Calculated properties

Q: What does BEEF-vdW give for Mn4GaGe3 in No. 146 (under biaxial strain of +3.6% in the (10-10) plane)?
A: The net magnetic moment μ is 1.01 μB/atom.

Task: estimate the DFT-LDA result for NpPd2Si2 in No. 139 (remark: not the ground state).
Answer: net magnetic moment μ 0.73 μB/atom

Q: What does r2SCAN meta-GGA give for Fe6InGe in P4/mmm?
A: The net magnetic moment μ is 1.92 μB/atom.

Q: What does PBEsol+SOC give for Cr4ZrSe8 in No. 164?
A: The net magnetic moment μ is 0.83 μB/atom.